Mn2Fe3Ge (I41/amd) was studied in DFT (r2SCAN), where its net moment equals 0.0 μB per atom.
Within DFT (r2SCAN), Fe13Rh3 (P4/mmm, No. 123) is found to have a net moment of 2.4 μB per atom.
Within vdW-DF-cx, InAlS2 (P3m1) is found to have a net moment of 0.0 μB per atom.
Within DFT (r2SCAN), CdSc2S4 thiospinel is found to have a net moment of 0.0 μB per atom.
Within r2SCAN+rVV10, orthorhombic barium digermanide is found to have a net moment of 0.0 μB per atom.
BeSO4 (I-4) was studied in DFT (r2SCAN), where its net moment equals 0.0 μB per atom.
Within r2SCAN+rVV10, La4CoBi2 (I4/mmm, No. 139) is found to have a net moment of 0.0 μB per atom.
Within r2SCAN+rVV10, BaCu2Te2 (Pnma) is found to have a net moment of 0.0 μB per atom.
La2BiO2 (I4/mmm) was studied in r2SCAN+rVV10, where its net moment equals 0.0 μB per atom.
Within DFT (r2SCAN), Fe5Zn4 (I4/mmm, No. 139) is found to have a net moment of 1.4 μB per atom.
perrierite-type Sr4Ti5Si4O22 (C2/m, No. 12) was studied in r2SCANh, where its net moment equals 0.0 μB per atom.
Pt4Si (P4/nmm, No. 129) was studied in r2SCAN+rVV10, where its net moment equals 0.0 μB per atom.